DFT results

r2SCAN meta-GGA predicts that the β-Nb2C (10-10) surface (outermost layer Nb2C, subsurface Nb2C) has a work function of 3.3 eV. r2SCAN meta-GGA gives the NdNiC2 (111) surface [Amm2] (outermost layer Ni, subsurface Nd) a work function of 2.9 eV. r2SCAN meta-GGA gives the (10-10) surface of GdPdSb [P63mc] (ending in PdSb over 2 Gd) a work function of 4.4 eV. r2SCAN meta-GGA predicts that the (11-21) surface of YbRhSn [P-62m] (ending in 2 Rh over 2 Yb) has a work function of 3.7 eV. r2SCAN meta-GGA gives the Ru7B3 (10-11) surface [P63mc] (outermost layer B, subsurface Ru and 4 Ru) a work function of 4.8 eV. r2SCAN meta-GGA gives the (100) surface of YNi6Si6 [P-4b2] (ending in 2 Y over Ni) a work function of 3.5 eV. r2SCAN meta-GGA predicts that the FeNi2Rh (001) surface [P4/mmm] (outermost layer FeRh, subsurface 2 Ni) has a work function of 5.0 eV. r2SCAN meta-GGA gives the hexagonal Pd2Ge (11-21) surface [P-62m] (outermost layer Ge, subsurface Pd) a work function of 4.8 eV.